(2×1)-reconstructed Si(100) carrying one H on every dimer atom, etch step (*Si)2(*SiH)SiF + HCl(g) → (*Si)(*SiH)SiClF + *SiH (HCl breaking the Si-Si back bond), 1.18 nm² supercell by r²SCAN+rVV10 -> zero-point energy correction to the activation barrier, relative to the adsorbed state -0.07 eV, ZPE correction to E_TS (referenced to separated reactants) -0.03 eV, ZPE correction to the adsorption energy before reaction 0.05 eV, change in zero-point energy from the separated reactants to the product 0.06 eV
hydroxylated α-cristobalite SiO2(101) with 4.9 single silanols per nm², etch step (*O)3SiF + HF(g) → (*O)2SiF2 + *OH (HF breaking the Si-O back bond), 1.63 nm² supercell by r²SCAN+rVV10 -> zero-point energy correction to the activation barrier, relative to the adsorbed state -0.08 eV, ZPE correction to E_TS (referenced to separated reactants) 0.00 eV, ZPE correction to the adsorption energy before reaction 0.08 eV, change in zero-point energy from the separated reactants to the product 0.10 eV
adsorbate-free Si(001)-(2×1) strained biaxially by −3.0% in the surface plane, reaction Ge (adatom) + Si (top layer) → Ge (top layer) + Si (adatom) (an adatom's exchange into the top layer), 2.22 nm² supercell by r²SCAN+rVV10 (remark: a structure isn't fully relaxed; its electronic state is in doubt) -> ZPE correction to E_a -0.03 eV